Simulation summary

| Formula | System | Functional | Remark | Result |
|---|---|---|---|---|
| MoO2Cl(ads) → MoOCl(ads) + O(ads) on tetragonal MoSi2(110) (Mo/Si termination) | - | harmonic transition-state theory on optB88-vdW//rev-vdW-DF2 | the same calculation in rev-vdW-DF2 missed its lab check on barriers | log10 of the forward rate constant in s⁻¹ (200 °C) 9.7; log10 of the forward rate constant in s⁻¹ (300 °C) 10.1; log10 of the forward rate constant in s⁻¹ (400 °C) 10.4; log10 of the backward rate constant in s⁻¹ (300 °C, per site at unit coverages) 7.4 |
| reaction H2* + O* → OH* + H* on Mo(110) precovered with 8.0 O per nm² | supercell area of 1.12 nm² | harmonic transition-state theory on RPBE//rev-vdW-DF2 | the layer rearranges into a higher form than its reference, and a lower one may exist | log10 of the forward rate constant in s⁻¹ (200 °C, per site at unit coverages) 0.4; log10 of the forward rate constant in s⁻¹ (300 °C, per site at unit coverages) 2.1; log10 of the forward rate constant in s⁻¹ (400 °C, per site at unit coverages) 3.3; log10 of the backward rate constant in s⁻¹ (300 °C, per site at unit coverages) 5.0 |
| dissociation of adsorbed CHNH2 into adsorbed NH2 and CH on the Si-terminated NiSi2(111) surface | - | harmonic transition-state theory on r2SCAN+rVV10//rev-vdW-DF2 | the same calculation in rev-vdW-DF2 missed its lab check on barriers | log10 of the forward rate constant in s⁻¹ (200 °C) 0.5; log10 of the forward rate constant in s⁻¹ (300 °C) 2.6; log10 of the forward rate constant in s⁻¹ (400 °C) 4.1; log10 of the backward rate constant in s⁻¹ (300 °C, per site at unit coverages) -1.5 |
| elementary step CHCHCCO* + * → C2H2* + CCO* on Cu(111) | - | harmonic transition-state theory on optB88-vdW//rev-vdW-DF2 | the same calculation in rev-vdW-DF2 missed its lab check on barriers | log10 of the forward rate constant in s⁻¹ (200 °C) -0.3; log10 of the forward rate constant in s⁻¹ (300 °C) 2.0; log10 of the forward rate constant in s⁻¹ (400 °C) 3.6; log10 of the backward rate constant in s⁻¹ (300 °C, per site at unit coverages) 3.9 |